Calculated properties

ordered PtGe0.5Sn0.5(1 0 0) (Pmmn), slab thickness = 7.9 Å by DFT (LDA) (remark: doubtful) => D(E) averaged from about 0.2 eV below to about 0.2 eV above EF 0.486 states/eV per atom
Mg1 Rh6 Si4 (P-6m2), substitutional Ge on the Si site (GeSi) (9-fold site), substitution level 1/12 by PBEsol+DMFT => largest long-lived d-shell local moment in the paramagnetic state 0.043 Bohr magnetons, maximum equal-time d-shell moment 1.161 Bohr magnetons
Sr2MgPoO6 (C2/m), Br substituting for Po, 1 in 4 by DFT-HSE06 (remark: doubtful: the cell isn't fully relaxed) => substitution energy E_sub 5.46 eV
Pd1 Sc2 Si2, (100) slab, ca. 13 Å thick, in the ordered crystal's own setting, outermost Sc sites occupied by Lu by HISS => work function Φ 3.43 eV
ordered InAs0.4Sb0.6 (Cm), neutral interstitial O atom (O_i), relative to the pure elements, supercell of 30 atoms by r2SCAN+D3(BJ)-ATM => formation enthalpy -0.98 eV
ordered Zr0.625Ti0.375N (P4/mmm), substitutional Nb on the Zr site (NbZr) (site 3 of 3), 5% Nb-doped by DFT-r2SCAN => D(E) averaged from about 0.4 eV below to about 0.4 eV above EF 0.383 states/eV per atom
F2 Mg1 Mn1 O8 P2 V1 (P-1) by DFT-HSE06 => calculated energy gap between occupied and unoccupied states 0.608 eV, largest atomic spin magnetic moment 3.660 Bohr magnetons
Sr3CaAu2O4Cl2 (Pm) by DFT-HSE06 => ΔHf -2.17 eV per atom
Pt1 Se4 V1, substitutional W on the vanadium site (W_V) in a sheet, substitution level 1/6 by DFT-PBEsol (remark: doubtful) => work function Φ 4.60 eV
Al3 Rh1 Sc3 Sn2, (10-10) slab, ca. 12 Å thick, in the ordered crystal's own setting, outermost Sc sites occupied by Lu by DFT-PBEsol => mean NN distance 2.681 Å, thickness between the outermost atoms 10.65 Å, nearest-neighbor distance between a substituted site and the rest of the film 2.727 Å
Al3 Cu2 Ir2 Ru3 (P-1), neutral Ru-on-Ir antisite defect (RuIr), relative to the pure elements, supercell of 30 atoms by DFT-r2SCAN => formation enthalpy 0.66 eV
wurtzite MgTe (P63mc), Cr substituting for Mg, 1 in 18 by DFT-HSE06 => a 4.588 Å, c 7.392 Å, mean distance between the dopant and its 4 nearest neighbours 2.765 Å, per-atom volume change ΔV/V0 -0.260 %
P3 Sc4 Te1 (P6_3/mmc), neutral missing P atom (VP) (site 1 of 2), 48-site supercell by DFT (LDA) => D(E) averaged from about 0.4 eV below to about 0.4 eV above EF 0.349 states/eV per atom
Ni1 Si3 Sr2 (Pmm2), substitutional Co on the Ni site (CoNi), substitution level 1/4 by DFT-r2SCAN => substitution energy E_sub 0.86 eV
CaNiCu4 (P-6m2), Mg substituting for Ca, 25% Mg by GAM => D(E) averaged from about 0.4 eV below to about 0.4 eV above EF 0.428 states/eV per atom
Cd1 Mg1 Se3 Zn1(10-10) (P6_3mc), slab thickness = 7.2 Å by HISS => calculated bandgap 3.02 eV